We ran r2SCAN+rVV10 on Y8P3Te3Se [R-3m, No. 166] and found that its mean Bader basin volume (Y) is 18.8 Å³, its mean Bader basin volume (P) is 32.1 Å³, its mean Bader basin volume (Te) is 40.2 Å³ and its mean Bader basin volume (Se) is 31.6 Å³.
When Cr2Pt9Sb [P4/mmm, No. 123] is calculated with r²SCAN, the mean Bader basin volume (Cr) is 9.5 Å³, the mean Bader basin volume (Pt) is 16.8 Å³ and the mean Bader basin volume (Sb) is 14.9 Å³.